When the (10-11) surface plane of BaAl2Ti2O8 [P-3] (4.1 Å thick) is calculated with HSEsol+SOC, the electron affinity is 1.96 eV.
We ran optB88-vdW on the (0 1 0) surface plane of SrCa2Te3 [Immm] (12.8 Å thick) and found that its electron affinity is 2.98 eV.
When the (11-20) surface plane of MgPb3SnS5 [R3m] (6.1 Å thick) is calculated with PBEsol, the electron affinity is 3.93 eV.
We ran LDA on the (1 1 0) surface plane of Ag2Sn3Se8 [C2/m] (13.0 Å thick) and found that its electron affinity is 4.98 eV.